Task: estimate the HSE result for monoclinic Cu2In2STe3 (space group C2).
Answer: energy of mixing from CuInS2 and CuInTe2 in the I-42d structure 21.90 meV/atom